DFT results

* one Hf atom on free-standing graphene with a divacancy whose 4 rim atoms are replaced by O, at the transition state for passing through: r2SCAN+rVV10 deformation energy of the sheet 8.04 eV
* beta-trisilicon tetranitride, Hf_Si–Mg_Si, charge -2, C1 but nearly Cs symmetry, local vibrational mode: the highest of 4, mostly of atoms other than the defect's Mg: PBEsol at r2SCAN's lattice harmonic vibrational wavenumber 1204 cm⁻¹
* formation of CH₃NH* and an adsorbed hydrogen atom from CH₃NH₂* on silicon-terminated C49-type TiSi₂(021) (Miller indices for a < c < b): r2SCAN+rVV10//rev-vdW-DF2 (remark: the same calculation in rev-vdW-DF2 missed its lab check) intrinsic activation energy of the surface step, from the adsorbed reactant 0.61 eV, energy of the activated complex relative to the reactant in the gas phase -0.51 eV
* all-amorphous HfO₂-on-In₃GaZn₂O₈ stack, Zn atom (bonded to 4 O at 1.96 to 2.00 Å and 1 Ag at 2.59 Å; bonded to the added Ag; 2.7 Å into the amorphous In3GaZn2O8 from the interface) at interstitial Ag (charge +1; 0.5 Å into the amorphous In3GaZn2O8 from the interface) in a stack: PBEsol ΔSCF on HSE06 geometries (remark: atoms' shifts narrowly missed their lab check; one small model of the interface; includes a wider rearrangement of the stack; atoms move off their sites) ΔEB(Zn 2p) relative to the same atom in the defect-free system 0.29 eV, ΔEB^initial(Zn 2p) vs. the same atom without the defect 0.67 eV, Zn 2p chemical shift due to final-state effects, relative to the same atom in the defect-free system -0.38 eV
* CH4 adsorbed on Si-terminated CoSi2(111): rev-vdW-DF2 ΔZPE_ads 0.02 eV, net adsorbate charge (Bader partitioning of the electron density) -0.02 e, ΔΦ (after minus before adsorption) at one adsorbate per 1.12 nm² -0.03 eV, highest harmonic vibrational frequency of the adsorbate 3057 cm⁻¹
* gas-phase reaction Ba(dmap)2 + H2O → Ba(OH)(dmap) + Hdmap, dmap: 1-dimethylamino-2-propoxo: PBE0-D3(BJ) (remark: not checked against measurements) reaction enthalpy change, ΔH_rxn (298 K) 40.2 kJ mol⁻¹, ΔS of reaction at T = 298 K and p = 1 bar 63 J/(mol K)
* cyclo[CH(O)CHCHCHCHCH]_ad → CHCHCHCHCHCHO_ad on the (111) surface of Rh: optB88-vdW//rev-vdW-DF2 (remark: not checked against measurements) reaction energy for separately adsorbed reactants and products 0.01 eV
* Ta3N5 [Cmcm], interstitial Ru: DD-RSH-CAM (remark: a lower state may be missing; a further charge may be stable; this method missed its lab check) minimum stable charge q_min 0.00 e
* tantalum cluster (n = 6) on a monolayer MoS₂ support, most stable cluster geometry obtained, surface reaction not included: rev-vdW-DF2 (remark: the same calculation in r2SCAN+rVV10 missed its lab check; a much lower form may have been missed; rests on an intact structure that is metastable against reacting with the surface) splitting energy into 4-atom + 2-atom adsorbed clusters 5.16 eV
* perovskite SrTiO3 with 1 La for Sr and 1 Al for Ti in 4 formula units, lowest arrangement found, (001) film clamped to the lattice of LaNiO3, space group P2: DD-PBE0 on r2SCAN+rVV10 geometries (remark: not checked against measurements; for one orientation of the dopants) calculated VBM–CBM gap 3.61 eV
* gas-phase reaction Si3H8 → Si(SiH3)2 + H2: CCSD(T)//PBE0-D3(BJ) reaction enthalpy change, ΔH_rxn (298 K) 226.9 kJ mol⁻¹
* amorphous InGaZnO4, In atom (with a share of the trapped electrons; neighbours O at 2.15, 2.16, 2.19 and 2.20 Å; nearest metal Ga at 2.92 Å; 4.7 Å from the defect) at an O vacancy holding one H (charge -1; as H on metal; the missing O was bonded to 2 Ga and 1 Zn; nearest metals Ga at 1.9 Å, Zn at 2.5 Å, Ga at 2.9 Å, Ga at 3.1 Å and In at 3.6 Å): DFT-r2SCAN (remark: a learned potential made the glass; metals trap two of the electrons, and in HSE06 such forms are almost never as stable as charge +1; includes a lasting rearrangement of the glass) defect-induced increase in the s-electron population of the atom's sphere 0.07